r²SCAN on HSE06 geometries run on corundum (alumina), point defect Ru_i, charge -1, spin 1/2, about C1 symmetry, nucleus: O with 3 Al at 1.86 to 2.01 Å and 1 Ru at 2.01 Å, 2.01 Å from the atom with the most spin (remark: this charge is never the stable one) finished: net unpaired spin inside the atomic Voronoi polyhedron = 0.029 electrons
r²SCAN+rVV10 run on amorphous-phase GeS2, reaction S-S + H2 → S-H + H-S of one molecule with one S-S bond, at one 2.05 Å bond picked for a low transition state and as typical, with the attacked S bonded to 1 S and 1 Ge, and the leaving S to 1 S and 1 Ge at an angle of 100° to the bond, before the molecule comes (remark: a learned potential made the glass) finished: net atomic charge on the attacked S (Bader) = -0.31 e, Bader charge on the leaving S atom = -0.32 e
PBEsol on HSE06 geometries run on monoclinic hafnium oxide in P21/c, Si_Hf-Sc_Hf complex, charge 0, spin 1/2, about C1 symmetry, nucleus: O with 1 Si at 1.73 Å and 1 Hf at 2.21 Å, with the most spin (remark: a lower, rearranged state exists) finished: Fermi contact hyperfine coupling a_iso of ¹⁷O = -45.1 MHz, anisotropic ¹⁷O hyperfine coupling constant b (A∥ = a + 2b) = -73.9 MHz, e²qQ/h for ¹⁷O = 7.49 MHz, net unpaired spin inside the atomic Voronoi polyhedron = 0.468 electrons
rev-vdW-DF2 run on SiI adsorbed on Si-terminated NiSi2(111) precovered with 15.6 Si per nm², 1.15 nm² cell (remark: the surface itself rearranges) finished: net atoms-in-molecules (AIM) charge of the adsorbate = 0.00 e, adsorption-induced work function change = -0.08 eV, maximum harmonic vibrational wavenumber of the adsorbate = 395 cm⁻¹
r2SCAN run on Ge segregated at the Σ5 (210)[001] symmetric tilt grain boundary in fcc Rh, solute at the most compressed Rh site of the GB, 1 atom per 0.81 nm² (remark: this method missed its lab check) finished: solute binding energy relative to a substitutional site in bulk Rh, negative if bound = -0.12 eV
r²SCAN+rVV10 run on regular Sn-Al bond with added 2 F near the interface of amorphous Al2O3 on SnO(001), 0.7 Å from interface 1 on the SnO side (remark: one site in one model; not checked against measurements) finished: binding energy (positive if bound) relative to 2 separate atoms of interstitial F 5.5 Å into the SnO (Fermi level at the VBM of SnO) = 2.11 eV, binding energy (positive if bound) relative to 2 separate atoms of interstitial F 5.5 Å into the SnO (Fermi level at mid-gap of SnO) = 2.11 eV, binding energy (positive if bound) relative to 2 separate atoms of interstitial F 5.5 Å into the SnO (Fermi level at the CBM of SnO) = 2.11 eV
HSE06 on r²SCAN geometries run on indium gallium oxide (amorphous, 1 In per 5 Ga), O atom (bonded to 1 In and 3 Ga; to 1 In and 2 Ga without the defect; 3.77 Å from the defect) at an O vacancy with two H 4.0 and 5.8 Å away (charge +2; as one H on metal and a hydroxyl; the missing O was bonded to 3 Ga; the metals nearest to the vacant site are Ga at 2.1 Å, Ga at 2.2 Å, Ga at 2.6 Å, Ga at 2.8 Å and Ga at 3.0 Å) (remark: such values missed their lab check; a learned potential made the glass; includes a lasting rearrangement of the glass; the sign means little, as η is near 1) finished: electric quadrupole coupling constant C_Q of the O-17 nucleus = 2.09 MHz
HSE06 run on O-site Cl dopant in a-InGaZnO4 (3 K/ps quench), O site, original bond lengths 1.84 Å (Ga), 2.06 Å (In), 2.12 Å (In) (remark: a learned potential made the glass; not checked against measurements; one site in one model) finished: Fermi level, counted upwards from the conduction band minimum, at which the ion takes two electrons and parts into a neutral O vacancy and a distant ion (charge +1) = 0.27 eV
HSE06-D3(BJ)//r²SCAN+rVV10 run on LaCl3 (10-10), reaction La(tfac)2* + Cl* + Htfac(g) → La(tfac)3* + HCl(g) (tfac = trifluoroacetylacetonate) at a top La atom (originally bonded to 8 Cl), simulation cell with a 1.96 nm² cross-section parallel to the surface (remark: not checked against measurements) finished: reaction energy of ligand uptake = 0.19 eV
BEEF-vdW on rev-vdW-DF2 geometries run on bare GaN(10-10), ordered monolayer of the carboxylic acid C11H5F17O2 (R-COOH → RCOO* + H*, R = 1H,1H,2H,2H-perfluorodecyl, H* on a surface anion), 3.04 molecules per nm², 1 per cell (remark: this kind of calculation missed its lab check; such changes were mostly too negative) finished: work function change upon coating (vacuum level shift, no band bending) = 0.20 eV
rev-vdW-DF2 run on cyclo[CH2CH2CH2CH2CH2]/tetragonal MoSi2(110), Mo/Si termination (remark: this method missed its lab check) finished: surface binding energy of the adsorbate, Eb (negative if bound) = -0.63 eV, ΔEf [CH4(g)/H2(g) reference] = 2.83 eV
r²SCAN+rVV10 run on CoCp2 adsorbed on hydroxylated bixbyite Y2O3(111), with 3.1 bridging OH per nm², non-dissociative adsorption, θ = 0.52 nm⁻² finished: shortest bond length between an C atom of the adsorbate and an Y atom of the surface = 2.98 Å, largest change in Co-C bond length on adsorption = -0.042 Å, largest Δr(C–C) upon adsorption = 0.013 Å
RPBE on r²SCAN geometries run on RuAl in Pm-3m, V on Al's site (remark: not checked against measurements) finished: solution energy of V relative to bulk V and bulk Al = -0.01 eV
TASK run on interfacial As dangling bond backed by three Ga, with F added, in HfO2/GaAs(110), depth 0.9 Å in GaAs from interface 1, upper GaAs(110)/HfO2 interface (remark: one site in one model; shallow levels aren't counted; a lower structure may be missing; the passivant doesn't stay bonded at the defect; the defect moves or rebonds away from this site) finished: charge state stable throughout the band gap of GaAs = -2 e
PBEsol run on Ru2 cluster adsorbed on Si(111) with 1 ML H (H to top Si atom ratio of 1:1), minimum-energy geometry found, adsorbate–surface reaction allowed (remark: the same calculation in r2SCAN+rVV10 missed its lab check; an atom lies within the surface; the lowest form lies wholly beneath the top layer; it reacts with the surface, and a lower structure may well be missing) finished: Eb = [n E_adatom/slab − E_cluster/slab − (n − 1) E_slab]/n = 0.40 eV, formation energy per atom with respect to bulk metal = 1.09 eV, binding energy per atom relative to free atoms (positive = bound) = 6.68 eV
PBEsol run on perovskite BaZrO3 with 1 Bi for Ba and 1 Na for Ba in 8 formula units, lowest arrangement found, stress-free, space group Pm, pseudocubic axes a ≤ b ≤ c, single domain at 0 K and fixed strain (remark: not checked against measurements; the cell is polar, so this may be a frozen ferroelectric's response; its force constants are noisier than usual) finished: field-induced polarization at 1 MV/cm along b in the softer sense = 5.52 μC cm⁻², b-axis energy storage density (ESD) at 1 MV/cm in the softer sense = 2.75 J/cm³
DD-r²SCAN run on α-quartz silica in P3221, Na_i-C_O complex, global-minimum configuration found for each charge state (remark: the supercell may bias an open shell's anisotropy; not checked against measurements) finished: lowest eigenvalue of the elastic dipole tensor in charge state 0 (positive for lattice expansion) = 1.8 eV, intermediate principal elastic dipole component, charge 0 (sign convention: positive = expansive) = 4.7 eV, maximum eigenvalue of the elastic dipole tensor Pij for q = 0 (positive = expansive) = 9.7 eV
RPBE on r²SCAN geometries run on trinickel silicide (Ni3Si) in Pm-3m, point defect V_Ni^×, chemical potentials bounded by the elemental phases or spontaneous vacancy formation, competing compounds not considered (remark: not checked against measurements) finished: formation energy under Ni-rich conditions = 1.43 eV, formation energy under Si-rich conditions = 0.86 eV
LAK with a full core hole on r²SCAN geometries run on gallium zinc oxide (amorphous, 5 Ga per 1 Zn), O atom (neighbours Ga at 1.91 Å (which has 4 O), Ga at 1.92 Å (4 O), Ga at 1.95 Å (5 O); 1.63 Å from the defect) at an O vacancy (charge +2; the missing O was bonded to 2 Ga and 1 Zn; nearest metals Ga at 1.8 Å, Zn at 2.4 Å, Ga at 2.5 Å, Ga at 3.2 Å and Ga at 3.5 Å) (remark: such values missed their lab check; a learned potential made the glass) finished: O K-edge onset energy relative to that of the same atom in the defect-free cell = -0.28 eV, O K-edge XANES centroid shift (same atom, with defect minus without) = -0.08 eV
r2SCAN run on amorphous In-Ga-Zn oxide (In:Ga:Zn = 10:1:1), In atom (bonded to 6 O; to 5 O without the defect; 3.76 Å from the defect) at an O vacancy (charge 0; the missing O was bonded to 4 In; nearest metals In at 1.4 Å, In at 2.1 Å, In at 2.2 Å, In at 2.5 Å and In at 3.8 Å) (remark: not checked against measurements; a learned potential made the glass; it may ionize in a larger cell; with the core hole its sign may differ) finished: In 1s XPS binding energy shift (initial-state approximation) referenced to the mean of all In sites in the defect-free film = 0.27 eV, initial-state ΔBE(In 1s) vs. the same atom without the defect = -0.09 eV
HSE06 on r²SCAN+rVV10 geometries run on γ-InSe in space group R3m with Si on 3.12% of its In sites, N(Si) = 5.3×10²⁰ cm⁻³, bulk layered material, dopants in the neutral charge state, periodically repeated, on the site beside 3 Se and 1 In above the midplane of its layer (along z), pristine-host r2SCAN+rVV10 cell, 3m point symmetry, without SOC (remark: not checked against measurements; another form is close in energy, and other methods may prefer it) finished: n/ND = 1
B3LYP-D4/C-PCM run on the fourth transition state in the aqueous cleavage of the Si-O bond of SiF3-OHf(OH)3 (a cluster model of a silicate of Hf) by OH⁻, 3 further explicit waters, etchant at 1 mol/L, associative path; at this point: Si-O breaks finished: Si–O distance to the leaving group = 2.925 Å, magnitude of the imaginary wavenumber = 83 cm⁻¹
rev-vdW-DF2//r²SCAN+rVV10 run on H-terminated Ge(001)-(2×1) except at the reaction site, reaction H* + Br* → HBr(g) (recombinative desorption) at neighbouring atoms of two dimers in one row (Ge-H and Sn-Br), cell cross-section 2.56 nm² parallel to the surface (remark: r2SCAN+rVV10 missed its lab check on barriers; no saddle was found) finished: energy barrier = 1.90 eV, Ea,overall incl. desorption (largest energy increase from any state to a later one) = 1.90 eV
r²SCAN+rVV10 run on short-circuited metal-ferroelectric-metal capacitor with (001)-oriented Pca21 Hf0.5Zr0.5O2 and RuAl(110) electrodes, 8 cation planes thick, ordered alloy, CsCl-type RuAl strained to fit the film, abrupt single-domain model, polarization counted from cubic fluorite, with 1/2 O added for each outermost cation at its top interface, polarized away from the top interface, at the interface that the polarization points toward (remark: not checked against measurements; the film reconstructed here) finished: number of contacts from film O to electrode Al, normalized by interface area = 5.0 per nm², closest O(film)···Al(electrode) contact = 1.83 Å, mean contact distance d(O_film–Al_electrode) = 1.92 Å, number of contacts from film O to electrode Ru, normalized by interface area = 7.6 per nm², closest O(film)···Ru(electrode) contact = 2.16 Å, mean contact distance d(O_film–Ru_electrode) = 2.32 Å
DD-PBE0 on HSE06 geometries run on 4H-SiC in P63mc, Mg on Si's site next to vanadium (V, which isn't a vacancy) on Si's site, 4H polytype, charge +1, spin 1, on the hexagonal site of Si and the quasi-cubic site of Si, about Cs symmetry, nucleus: Si with 4 C at 1.84 to 1.88 Å, 1.84 Å from the atom with the most spin, mean of 2 alike finished: net unpaired spin inside the atomic Voronoi polyhedron = 0.001 electrons
rev-vdW-DF2 run on elementary step HCOOH* → HCO* + OH* over Ir(211) at an (EtCp) precoverage of 1.6 per nm², 1.82 nm² of surface per periodic cell (remark: this method missed its lab check on clean surfaces' barriers; the clean surface's cell may differ in width) finished: coverage-induced shift of the transition-state energy from its clean-surface value, both relative to the gas phase = 0.10 eV
DD-PBE0 on HSE06 geometries run on zinc-blende Si0.5Ge0.5, P_Si-P_Ge complex, ordered alloy, spin-1/2 defect with charge +1, symmetry close to C_3v finished: net spin magnetization summed over all Ge sites = 0.22 electrons, net spin magnetization summed over all P sites = 0.55 electrons, net spin magnetization summed over all Si sites = 0.24 electrons
r²SCAN-D4/SMD//B3LYP-D4 with no outer waters and a literature proton hydration energy run on aqueous equilibrium [Ce(SO4)(H2O)7]²⁺ + H2O ⇌ [Ce(SO4)(OH)(H2O)7]⁺ + H⁺, ligand, in any protonation state: sulfate (remark: the same calculation in ωB97M-V/SMD missed its lab check; the method's mean absolute error on like measurements is 4.0 log units) finished: pKa (25 °C) = -1.9
LDA on r²SCAN+rVV10 geometries run on a shorted capacitor of polar (Pca21) Hf0.5Zr0.5O2 (001) between Ta-ended TaN(111) electrodes, 8 cation planes thick, ordered alloy, rock-salt TaN strained to fit the film, abrupt single-domain model, polarization counted from cubic fluorite, with 1/2 F added for each outermost cation at its top interface (remark: not checked against measurements; an electrode reconstructed; such voltages were far off in lab checks, mostly with the wrong sign) finished: built-in potential difference at zero D field (electron SBH, top minus bottom) = -0.24 V
PBEsol on r²SCAN geometries run on B substituted at the Mo position in non-crystalline MoN, unweighted average over sites (remark: not checked against measurements; a learned potential made the glass; the glass settled further at some sites) finished: formation energy of the substitutional atom, bulk B and Mo references = 1.11 eV
HISS run on monoclinic ZrO2 in P21/c, Ni on Zr's site, net spin 2 μB at charge 0 and 1 μB at charge -1 (remark: the same atoms are lower as another defect) finished: configuration-coordinate difference ΔQ between the q = 0 and q = -1 equilibrium geometries = 2.80 amu^½ Å, peak atomic displacement for the 0/-1 charge-state pair = 0.19 Å
r2SCAN run on potassium tantalate (KTaO3) in Pm-3m, cubic perovskite, (110)[1-10] shear, remaining stress components relaxed (remark: past the first instability in r2SCAN) finished: true shear stress τ at γ = 21% = 29.8 GPa, true shear stress τ at γ = 24.5% = 31.4 GPa, true shear stress τ at γ = 28% = 32.4 GPa, true shear stress τ at γ = 31.5% = 32.3 GPa, true shear stress τ at γ = 35% = 31.7 GPa, true shear stress τ at γ = 38.5% = 30.7 GPa